Simulation summary

r2SCAN+DMFT at 600 K with U = 6.7 eV, J = 0.87 eV and a fixed double counting predicts that cubic HfTiFe4 (space group F-43m) (u: 6.7, j: 0.87, double counting: fixed, bands: r2scan, kelvin: 600) has a minimum of the magnetic-ion character at the VBM and at the CBM (DMFT, 0 if gapless or if the gap is set by a wide band) of 0.00 %.
r2SCAN+DMFT at 600 K with a fixed double counting predicts that rhombohedral Ti2CN (space group R-3m) has a minimum of the magnetic-ion character at the VBM and at the CBM (DMFT, 0 if gapless or if the gap is set by a wide band) of 0.00 %.